Calculated properties

When atomic H adsorbed on Ru(0001) precovered with 3.8 CO per nm² (1.59 nm² cell) is calculated with rev-vdW-DF2, the Bader charge on the adsorbate (net) is -0.25 e, the Δφ on adsorption is 0.00 eV and the wavenumber of the stiffest harmonic adsorbate mode is 1104 cm^-1.